Formula	Space group	Case	Theory	Remark	Result
tetragonal MnPt₇	I4/mmm, #139	Mg substituting for Mn (MgMn), 1/4 substitution	DFT-PBEsol	doubtful	cell spin magnetic moment 5.152 μB
tetragonal TiCo₂Al₂	I4/mmm, #139	Nb substituting for Ti (NbTi), 1/5 substitution	DFT-PBEsol	-	cell spin magnetic moment 13.08 μB; max. atomic spin moment m_s 1.340 μB
trigonal W₂Mo₂STe₇	P3m1, #156	neutral missing Te atom (VTe) (site 6 of 7), 36-atom supercell	DFT-PBEsol	-	cell spin magnetic moment 1.974 μB; max. atomic spin moment m_s 0.730 μB
orthorhombic Rb₂PbTe₂	Ibam, #72	neutral missing Rb atom (VRb), 30-atom supercell	SCAN+rVV10	-	cell spin magnetic moment 1 μB; max. atomic spin moment m_s 0.102 μB
tetragonal Rb₂NiBr₅	I4mm, #107	Ba substituting for Rb (BaRb), 1/8 substitution	r2SCAN+rVV10	-	cell spin magnetic moment 5 μB; max. atomic spin moment m_s 1.281 μB
Ba3ZrFe2O9	P-3m1	Ca substituting for Ba (site 2 of 2), 1 in 9	r2SCANh	-	cell spin magnetic moment 24 μB
tetragonal K₅PdO₂Br	P4/mmm, #123	Sr substituting for K (SrK) (10-fold site), 1/20 substitution	DFT-r2SCAN	doubtful	cell spin magnetic moment 0.489 μB; max. atomic spin moment m_s 0.012 μB
monoclinic gadolinium niobate	-	In substituting for Nb (InNb), 1/4 substitution	DFT-r2SCAN	-	cell spin magnetic moment 26 μB; max. atomic spin moment m_s 6.746 μB
trigonal Hf₅S₈Se₂	P3m1, #156	Cl substituting for Se (ClSe) (site 1 of 2), 1/6 substitution	r2SCAN+D3(BJ)	doubtful: the moment doesn't fit the electron count, so bands are partly filled on this k-mesh	cell spin magnetic moment 0.552 μB; max. atomic spin moment m_s 0.081 μB
orthorhombic LaCN₂F	Cmcm, #63	Ti substituting for La (TiLa), 1/6 substitution	DFT-r2SCAN	-	cell spin magnetic moment 1 μB; max. atomic spin moment m_s 0.850 μB
monoclinic La₃YSc₂O₉	Cm, #8	F substituting for O (FO) (site 3 of 9), 1/27 substitution	r2SCAN+D3(BJ)	-	cell spin magnetic moment 1 μB; max. atomic spin moment m_s 0.054 μB
Cu3VS3Se	R3m	Cl substituting for S, 1 in 12	DFT-PBEsol	-	cell spin magnetic moment 1 μB; max. atomic spin moment m_s 0.790 μB